Simulation summary

* KHAs2O6 (space group P2_1/c, monoclinic), (100) biaxial strain, ε_∥ = +3.6%, ε_⊥ = 0: PBE conduction-band effective mass 0.56 mₑ
* LiNbO3 (space group C2/m), -1.6% uniaxial strain along [010]: LDA conduction-band effective mass 1.19 mₑ
* SnC7 (space group P-43m), on the lattice of GeC7: PBE+D3(BJ) (remark: doubtful) conduction-band effective mass 0.47 mₑ
* ordered AlP0.75As0.25 (space group Amm2, orthorhombic): LDA conduction-band effective mass 0.30 mₑ
* InYAl2N4 (space group P-42m, tetragonal), (110) biaxial strain, ε_∥ = +1.5%, ε_⊥ = 0: PBE conduction-band effective mass 0.21 mₑ
* RbVCrO6 (space group Imma, orthorhombic), pressurized to 6 GPa: r²SCAN+rVV10 conduction-band effective mass 0.48 mₑ
* ordered Sc0.5In0.5N (space group R-3m, rhombohedral), uniaxial strain ε = +1.5% along [0001]: optB88-vdW (remark: doubtful) conduction-band effective mass 0.70 mₑ
* LiBiO3 (space group R-3c, rhombohedral), -1% isotropic strain within the (0001) plane: PBEsol conduction-band effective mass 0.55 mₑ
* Pb2HfSnO6 (space group P4mm), on the lattice of Pb2TiSnO6: RPBE conduction-band effective mass 0.33 mₑ
* zhangpeishanite (BaFCl): PBEsol conduction-band effective mass 0.54 mₑ
* Mg2Cd4Se3Te3 (space group P3m1, trigonal), uniaxial strain ε = -1.6% along [11-20]: r²SCAN (remark: doubtful: the differences between the cells may be largely numerical noise or rounding) conduction-band effective mass 0.15 mₑ
* cubic ZrO2 (space group Fm-3m): r²SCAN+rVV10 conduction-band effective mass 0.84 mₑ
* Ta2O5 (space group Cmmm, orthorhombic), +1.5% isotropic strain within the (001) plane: SCAN (remark: doubtful) conduction-band effective mass 0.43 mₑ
* YGaN2 (space group I4_1/amd, tetragonal): PBEsol conduction-band effective mass 0.41 mₑ
* Ba2LaNbO6 (space group C2/m, monoclinic), -1.6% isotropic strain within the (010) plane: PBEsol conduction-band effective mass 0.78 mₑ
* Mg5ZnO6 (space group P31m, trigonal), shear strain of +2.25% between the [11-20] and [0001] directions: PBE conduction-band effective mass 0.33 mₑ
* LaSi2TaO8 (space group I-4m2, tetragonal): PBEsol (remark: doubtful) conduction-band effective mass 2.13 mₑ
* Ge3Si3N8 (space group R3): LDA conduction-band effective mass 0.37 mₑ
* GaAl2N2As (space group P2_1, monoclinic): LAK conduction-band effective mass 0.23 mₑ
* GeF4, ultrathin sheet: r²SCAN+SOC conduction-band effective mass 0.71 mₑ
* MgLaLuO4 (space group I4mm): LDA conduction-band effective mass 0.56 mₑ
* Hf3ZrO8 (space group P-42m), -2.25% biaxial strain in the (001) plane: WC conduction-band effective mass 0.98 mₑ
* La4LuSc3O12 (space group P-1), +3% shear strain between [010] and [100]: PBE conduction-band effective mass 1.39 mₑ
* MoSSe (space group Cm), -3.6% biaxial strain in the (100) plane, other dimensions held: PBE+D3(BJ) (remark: doubtful) conduction-band effective mass 0.42 mₑ